Simulation summary

Formula; Symmetry; Method; Calculated smallest direct gap [eV]
Sr4GeTe5; I4/mmm; hybrid DFT (HSE06); 1.627